Simulation summary

Within EV93, Sn_Zn (site 4 of 7) in ordered Mg0.125Zn0.875O [R3m, no. 160] (1 out of 21) is found to have a M_tot per cell of 0.001 μ_B and a largest atomic spin magnetic moment of 0.000 μ_B.

Within DFT (PBEsol), Ta_Mo in wolframite-type MgMoO4 (1 out of 4) is found to have a M_tot per cell of 1 μ_B and a largest atomic spin magnetic moment of 0.144 μ_B.

Neutral Va_In (site 1 of 2) in BaIn2Te4 [P4/nbm, no. 125] (supercell size: 28 atoms) was studied in r2SCAN meta-GGA, where its M_tot per cell equals 1 μ_B and its largest atomic spin magnetic moment equals 0.204 μ_B.

Zn_V in zircon-type LuVO4 (1 out of 6) was studied in r2SCAN meta-GGA, where its M_tot per cell equals 3 μ_B and its largest atomic spin magnetic moment equals 0.572 μ_B.

Within HLE16, neutral Va_Ba (next to 5 F and 4 O) in Ba2CrO3F [P4/nmm, no. 129] (supercell size: 28 atoms) is found to have a M_tot per cell of 10 μ_B and a largest atomic spin magnetic moment of 3.177 μ_B.

Within DFT (PBEsol), Nb_Ge in post-perovskite MgGeO3 [Cmcm, no. 63] (1 out of 6) is found to have a M_tot per cell of 0.958 μ_B and a largest atomic spin magnetic moment of 0.417 μ_B.

Neutral Cl_In in MgInCl3 [Pm-3m, no. 221] (supercell size: 40 atoms) was studied in PBEsol+SOC (remark: doubtful: the moment doesn't fit the electron count, so bands are partly filled on this k-mesh), where its M_tot per cell equals 1.315 μ_B, its largest atomic spin magnetic moment equals 0.522 μ_B and its largest orbital moment magnitude on any atom equals 0.099 μ_B.

Co substituting for Zn in ilmenite-type ZnSiO3 [R-3] (1 in 8) was studied in r2SCAN meta-GGA, where its M_tot per cell equals 3 μ_B and its largest atomic spin magnetic moment equals 2.603 μ_B.

Within DFT (PBEsol), Li_Sc in ScAlO3 perovskite (1 out of 8) (remark: doubtful: the moment doesn't fit the electron count, so bands are partly filled on this k-mesh) is found to have a M_tot per cell of 1.568 μ_B and a largest atomic spin magnetic moment of 0.329 μ_B.

A neutral O vacancy (next to 2 Ti and 1 Zr) in ZrTiO4 [I41md] (36-atom cell) was studied in DFT (PBEsol), where its M_tot per cell equals 2 μ_B and its largest atomic spin magnetic moment equals 0.250 μ_B.

Within r2SCAN+D3(BJ)-ATM, Hg_Al (site 4 of 6) in Al6P3As2Sb [Cm, no. 8] (1 out of 36) (remark: doubtful: the moment doesn't fit the electron count, so bands are partly filled on this k-mesh) is found to have a M_tot per cell of 0.756 μ_B and a largest atomic spin magnetic moment of 0.063 μ_B.

Within DD-RSH-CAM, Bi substituting for Sn in Sr2SnO4 [P42/ncm] (1 in 4) (remark: doubtful) is found to have a M_tot per cell of 0.500 μ_B and a largest atomic spin magnetic moment of 0.126 μ_B.